Simulation summary

homogeneous gas-phase protolytic reaction between BCl₃ and PH₃ producing BCl₂PH₂ and HCl
functional: PW6B95-D3(BJ)//ωB97X-D3(BJ)
remark: the same calculation in ωB97M-V missed its lab check on activation energies
298 K activation enthalpy for the singlet channel measured from the separated-reactant asymptote: 128.2 kJ/mol